Simulation summary

compound & symmetry & system & theory & remark & result & measured \\
\hline
tetragonal Cd₂SnGeP₄ & I4̄ & Sb_Sn, in the growth that favours it most & r²SCAN with HSE06 band edges & - & formation energy with Fermi level at valence band top (charge +1) 0.19 eV; formation energy with Fermi level at valence band top (charge 0) 1.46 eV; formation energy with Fermi level at valence band top (charge -1) 2.97 eV & - \\
orthorhombic Zr₂As₂TeSe & Imm2 & (0 1 0)-oriented surface, As-terminated, with Zr₂TeSe beneath & r2SCAN meta-GGA & - & surface energy 0.50 J/m² & - \\
monoclinic CdC₄N₂H₄Cl₂ & C2/m & V_Cd, in equilibrium with the phases into which the crystal would decompose & r²SCAN+rVV10 with HSE06 band edges & further charges may be stable & formation energy with Fermi level in mid gap 4.76 eV & - \\
Ca3Pd2 & R-3 & (10-11) surface, ending in Pd over Ca & r2SCAN meta-GGA & - & tensile surface stress averaged over directions 0.1 N/m & - \\
tetragonal Ca₃Ga₂O₆ & I4/mmm & (0 0 1)-oriented surface, O-terminated, with Ca beneath, from the bulk band edges & HSE06 hybrid DFT & - & electron affinity 2.33 eV & - \\
Ni₀.₃₇₅Mg₀.₆₂₅WO₄ & P2/c & statistically disordered mixed crystal & HSE06 hybrid DFT & - & theoretical band gap 4.35 eV & - \\
orthorhombic TaPt₃ & Pmmn & Pt–Ta antisite pair, charge: 0 & r2SCAN meta-GGA & - & energy to exchange two nearby atoms 2.40 eV & - \\
cubic NaYRuH₆ & F4̄3m & Co_Ru & HSE06 hybrid DFT & further charges may be stable & transition level above valence band (+1/0) 3.08 eV; transition level below conduction band (+1/0) 0.86 eV; transition level above valence band (0/-1) 3.27 eV; transition level below conduction band (0/-1) 0.68 eV & - \\
As$_2$Se$_2$S & No. 12 & samarium replacing arsenic, site 4i at 0.29 0 0.87, in the growth that favours it most & r²SCAN+rVV10 with HSE06 band edges & further charges may be stable & formation energy with Fermi level in mid gap 0.66 eV & - \\
monoclinic Y₂OS₂ & P2₁/c & S_O & DD-RSH-CAM & - & transition level above valence band (+2/0) 1.02 eV; transition level below conduction band (+2/0) 3.03 eV & - \\
rhombohedral Zr₂Ru₃Sb₂ & R3m & (011̄5)-oriented surface, Zr-terminated, with Ru and Sb beneath & r2SCAN meta-GGA & - & work function 3.40 eV & - \\
Gd₀.₇₅Y₀.₂₅NbO₄ & C2/c & statistically disordered mixed crystal & r2SCAN meta-GGA & - & formation energy -3.42 eV per atom & - \\
tetragonal AgCu₂SbS₄ & I4̄2m & N_S, in the growth that favours it most & r²SCAN with HSE06 band edges & - & formation energy with Fermi level at valence band top (charge 0) 3.82 eV; formation energy with Fermi level at valence band top (charge -1) 3.84 eV & - \\
ZnO & - & S_O–S_O & r2SCAN meta-GGA & - & metastable transition level above valence band (+2/+1) -0.61 eV; metastable transition level above valence band (+1/0) -0.10 eV & - \\
orthorhombic Co₂(SeO₃)F₂ & Pnma & (0 0 1)-oriented surface, Se-terminated, with 2 O (out of O₂F₂), 2 F (out of O₂F₂), O and 4 Co beneath, from the bulk band edges & r²SCAN+U & - & ionization energy 6.78 eV & - \\
cubic PtSnTe & P2₁3 & (1 1 0)-oriented surface, Pt₂SnTe-terminated, with 2 Sn beneath, from the bulk band edges & r2SCAN meta-GGA & - & electron affinity 4.43 eV & - \\
stannite Cu₂ZnSnS₄ & - & (1 1 0)-oriented surface, Cu₂S₂-terminated, with ZnSnS₂ beneath, from the bulk band edges & r2SCAN meta-GGA & - & electron affinity 5.36 eV & - \\
tetragonal Ga₂SiS & I4̄2d & S_Si, in the growth that favours it most & r²SCAN with HSE06 band edges & further charges may be stable & formation energy with Fermi level in mid gap 1.14 eV & - \\
monoclinic KZr(HPO₄)(PO₄) & P2/c & V_O, site 4g at 0.25 0.29 0.21 & r²SCAN with HSE06 band edges & further charges may be stable & transition level above valence band (+2/0) 3.09 eV; transition level below conduction band (+2/0) 3.09 eV & - \\
Sr2Ta2O7 & Cmcm & (110) surface, ending in half a plane of O over Ta, 2 O, Ta, 2 O and Sr & r2SCAN meta-GGA & - & surface energy 1.17 J/m² & - \\
cubic Mg₁₀Ir₁₉B₁₆ & I4̄3m & (1 0 0)-oriented surface, Mg-terminated, with Mg₂B₄ beneath & r2SCAN meta-GGA & - & work function 4.46 eV & - \\
monoclinic C₈H₁₀K₂N₂Zn & C2/c & (1 0 0)-oriented surface, terminated by a half-occupied layer of K, with H beneath, from the bulk band edges & HSE06 hybrid DFT & - & ionization energy 6.35 eV & - \\
cubic GaAl₃P₄ & P4̄3m & V_Ga & HSE06 hybrid DFT & - & zero phonon line (hole capture at charge -2) 1.25 eV; relaxation energy (hole capture at charge -2) 0.26 eV; mean phonon energy (hole capture at charge -2) 31 meV; lower bound on the Huang Rhys factor (hole capture at charge -2) 8.3; classical barrier to nonradiative capture (hole capture at charge -2) 0.95 eV; emission peak if radiative (hole capture at charge -2) 0.99 eV & - \\
monoclinic Cd₃O₂S & Cc & (1 0 1)-oriented surface, Cd-terminated, with CdO₂S beneath & r2SCAN meta-GGA & - & mean surface energy 0.66 J/m²; mean tensile surface stress averaged over directions -0.2 N/m & - \\
monoclinic ZrO₂ & - & Ga_Zr–Al_Zr & HSE06 hybrid DFT & the host may rearrange around Al_Zr–Ga_Zr(+1); the host may rearrange around Al_Zr(+1) & binding energy (positive if they attract) (Al_Zr(+1) + Ga_Zr(0) → Al_Zr–Ga_Zr(+1)) 1.71 eV & - \\
BaSrHfSnO6 & F-43m & (110) surface, ending in half a plane of O over BaSrHfSnO2 & r2SCAN meta-GGA & - & filled surface states above valence top 0.45 eV; empty surface states below conduction bottom 1.41 eV; tensile surface stress averaged over directions 0.9 N/m & - \\
MgO & - & C interstitial migration, net charge 0, unpaired electrons: 2 & CCSD(T) embedded in RPA+ & this method missed its lab check & migration barrier (in all three dimensions) 3.04 eV & - \\
zinc-blende ZnS & - & Na interstitial migration, singly positive & HSE06 hybrid DFT & this method missed its lab check & migration barrier (in all three dimensions) 0.99 eV & - \\
CuInSe2 & P-4m2 & (100) surface, ending in CuSe over InSe & r²SCAN+rVV10 & - & work function 5.53 eV & CuInSe2 (chalcopyrite, I-42d): work function 5.2 eV \\
monoclinic Sr₅Ti₂N₆ & C2/c & Nᵢ & r²SCAN with HSE06 band edges & - & emission width at 300 K (hole capture at charge -1) 0.54 eV & - \\
tetragonal Sr₃GeO₅ & P4/ncc & Eu_Sr, site 4c at 0.25 0.25 -0.01 & HSE06 hybrid DFT & - & transition level above valence band (+1/0) 2.58 eV; transition level below conduction band (+1/0) 2.04 eV & - \\
Sc₂Te₁.₈₇₅S₁.₁₂₅ & Fddd & statistically disordered mixed crystal & HSE06 hybrid DFT & - & gaps to the conduction edge at other points (zone-boundary point k = (0, 1, 0)) 0.83 eV & - \\